Simulation summary

1. amorphous InGaZnO₄ with a low mass density of 5.24 g cm⁻³, mean spectrum of 8 random O atoms, pristine, quenched model 4, 1 eV broadening, energies calibrated against the measured ZnO peak: r2SCAN with half a core hole (remark: not checked against measurements; a learned potential made the glass) σ_abs at the only O K-edge peak 1.05 Mb